Simulation summary

monoclinic LiCuGa₂SeS₃ [Cm] | PET-OMat-S (machine-learned potential) | cell volume per atom: 20.3 Å3/atom